{"compound": "YInGaAlN4", "space_group": "Cm", "method": "HSE06@PBE", "computed band gap Eg [eV]": 2.29}
{"compound": "Ca3ZnCu2O6", "space_group": "P2/m", "method": "rev-vdW-DF2", "density of states N(E) averaged over approximately EF ± 0.4 eV [states/eV per atom]": 0.147}
{"compound": "Sn4Si3GeO16", "space_group": "Imm2", "method": "r²SCAN+rVV10", "mean atomic volume [A^3/atom]": 10.0}
{"compound": "(100) CsScF4 surface", "space_group": "I-4m2", "system": "12.2 Å thick film", "method": "PBEsol", "computed lowest direct bandgap [eV]": 5.691}